1. Ge3Si3C (space group Cm), -1% uniaxial strain along [001]: DFT-PBEsol a-axis length 12.35 Å, unit cell dimension b 3.691 Å, c 11.06 Å, D_calc 4.155 g/cm³, mean NN distance 2.136 Å, smallest first-neighbour distance of silicon 1.917 Å
2. gray selenium (Se): PBE+D3(BJ) a-axis length 4.058 Å, c 5.138 Å, D_calc 5.370 g/cm³, mean NN distance 2.445 Å, smallest first-neighbour distance of selenium 2.445 Å, longest Se–neighbour distance in the first coordination sphere 2.445 Å; vs expt.: a = 4.366, c = 4.954 Å (γ, A8, 298 K), density = 4.809 g/cm³ (gray, hexagonal)